Simulation summary

monoclinic NbV₇B₈ [C2, No. 5], +2% (001) biaxial strain; r²SCAN; density of states within about 0.4 eV of the Fermi level: 0.359 states/eV per atom; energy relative to the unstrained cell: 15.86 meV/atom; mean in-plane stress, positive in tension: 12.99 GPa